Formula	Space group	Case	Functional	Calculated band gap [eV]
MgGa2	P63/mmc	-	HISS	0.00
Sc3Zn4Al2	C2/m	(110) slab, film thickness 7.7 Å	LDA	0.00